Task: estimate the RPBE//r2SCAN+rVV10 result for the removal of one surface atom as GaBr3(g) on GaN(0001) surface with 3/4 ML OH and 1/4 ML H2O atop Ga, after substitution of Br for 2.9 OH per nm² (A = 1.05 nm² per surface cell) (remark: not checked against measurements; a rebuilt layer, which a real surface needn't reach; an upper bound; the polar slab has an unscreened field; the starting surface has a lower form).
Answer: lowest removal energy found among the sites, with any ligands supplied by the surface 3.08 eV

Task: estimate the rev-vdW-DF2//r2SCAN+rVV10 result for the removal of one surface atom as AlF3(g) on F-containing a-Al2O3 after O → 2 F exchange at 5.4 O/nm² (rearranged structure) (A = 1.11 nm² per surface cell) (remark: not checked against measurements; a rebuilt layer, which a real surface needn't reach; an upper bound; one patch of a glass that a learned potential made).
Answer: lowest removal energy found among the sites, with any ligands supplied by the surface 3.07 eV

Q: What does RPBE//r2SCAN+rVV10 give for the removal of one surface atom as H2O(g) on initially clean monoclinic ZrO2(-111) with 1.5 HCl per nm² adsorbed (A = 1.33 nm² per surface cell) (remark: not checked against measurements; an upper bound)?
A: The lowest removal energy found among the sites, with any ligands supplied by the surface is 1.53 eV.

Task: estimate the HSE06//r2SCAN+rVV10 result for the removal of one surface atom as TiCl4(g) on HCl/anatase-TiO2(101) (coverage 7.8 nm⁻², clean starting surface) (A = 1.16 nm² per surface cell) (remark: not checked against measurements; an upper bound).
Answer: lowest removal energy found among the sites, with any ligands supplied by the surface 0.74 eV

Q: What does r2SCAN+rVV10 give for the removal of one surface atom as SiF4(g) on rearranged form of amorphous SiO2 with F, after adsorbing 4.1 HF per nm² (1.45 nm² cell) (remark: not checked against measurements; a rebuilt layer, which a real surface needn't reach; an upper bound; one patch of a glass that a learned potential made)?
A: The lowest removal energy found among the sites, with any ligands supplied by the surface is 0.97 eV.

Q: What does r2SCAN+rVV10 give for the removal of one surface atom as PBr3(g) on initially clean InP(110) with 6.1 adsorbed HBr molecules per nm² (A = 1.47 nm² per surface cell) (remark: not checked against measurements; a rebuilt layer, which a real surface needn't reach; an upper bound)?
A: The lowest removal energy found among the sites, with any ligands supplied by the surface is 5.03 eV.

Task: estimate the r2SCAN+rVV10 result for the removal of one surface atom as IrF4(g) on Ir(111) slab, initially bare, with F surface coverage of 15.7 atoms per square nanometre (A = 0.76 nm² per surface cell) (remark: not checked against measurements; an upper bound).
Answer: lowest removal energy found among the sites, with any ligands supplied by the surface 4.42 eV

Q: What does HSE06//r2SCAN+rVV10 give for the removal of one surface atom as ZnCl2(g) on rearranged form of amorphous InGaZnO4 with OH, after adsorbing 3.4 HCl per nm² (1.16 nm² cell) (remark: not checked against measurements; a rebuilt layer, which a real surface needn't reach; an upper bound; one patch of a glass that a learned potential made)?
A: The lowest removal energy found among the sites, with any ligands supplied by the surface is 1.68 eV.

Task: estimate the rev-vdW-DF2//r2SCAN+rVV10 result for the removal of one surface atom as TiF(g) on initially unpassivated TiN(100) with fluorine adsorbed to an areal density of 5.6 atoms/nm² (A = 0.71 nm² per surface cell) (remark: not checked against measurements; an upper bound).
Answer: lowest removal energy found among the sites, with any ligands supplied by the surface 7.88 eV

Q: What does rev-vdW-DF2//r2SCAN+rVV10 give for the removal of one surface atom as Au(g) on Au(100) slab, initially bare, with Br surface coverage of 5.9 atoms per square nanometre (A = 1.34 nm² per surface cell) (remark: not checked against measurements; an upper bound)?
A: The lowest removal energy found among the sites, with any ligands supplied by the surface is 3.64 eV.

Task: estimate the rev-vdW-DF2//r2SCAN+rVV10 result for the removal of one surface atom as H2O(g) on hydroxyl-covered (111) facet of bixbyite-structured In2O3 carrying 3.4 bridged OH groups per square nanometer, after taking up 1.1 HF per square nanometer (A = 1.78 nm² per surface cell) (remark: not checked against measurements; a rebuilt layer, which a real surface needn't reach; an upper bound).
Answer: lowest removal energy found among the sites, with any ligands supplied by the surface 1.24 eV

Task: estimate the rev-vdW-DF2//r2SCAN+rVV10 result for the removal of one surface atom as SiF4(g) on initially bare Si0.5Ge0.5(100), with buckled dimers (p(2×2)), after adsorbing 13.1 F per nm² (A = 1.23 nm² per surface cell) (remark: not checked against measurements; a rebuilt layer, which a real surface needn't reach; an upper bound; one random arrangement of the alloy).
Answer: lowest removal energy found among the sites, with any ligands supplied by the surface 1.05 eV

Task: estimate the RPBE//r2SCAN+rVV10 result for the removal of one surface atom as Si(g) on 4H-SiC(0001), with one H on each top Si atom, after adsorbing 1.0 O per nm² (A = 0.98 nm² per surface cell) (remark: not checked against measurements; an upper bound; on the hexagonally stacked one of this polytype's two terraces).
Answer: lowest removal energy found among the sites, with any ligands supplied by the surface 10.74 eV

Task: estimate the rev-vdW-DF2//r2SCAN+rVV10 result for the removal of one surface atom as W(g) on initially bare W(110), after adsorbing 10.6 H per nm² (0.85 nm² cell) (remark: not checked against measurements; an upper bound).
Answer: lowest removal energy found among the sites, with any ligands supplied by the surface 10.12 eV

Task: estimate the RPBE//r2SCAN+rVV10 result for the removal of one surface atom as Pt(g) on bare Pt(110) (0.87 nm² cell) (remark: not checked against measurements; an upper bound; its electronic state is in doubt; r2SCAN+rVV10's magnetism here may be an artefact).
Answer: lowest removal energy found among the sites, with any ligands supplied by the surface 4.68 eV

Q: What does rev-vdW-DF2//r2SCAN+rVV10 give for the removal of one surface atom as CuCl2(g) on Cu(110) slab, initially bare, with Cl surface coverage of 16.7 atoms per square nanometre (A = 0.72 nm² per surface cell) (remark: not checked against measurements; a rebuilt layer, which a real surface needn't reach; an upper bound)?
A: The lowest removal energy found among the sites, with any ligands supplied by the surface is 2.11 eV.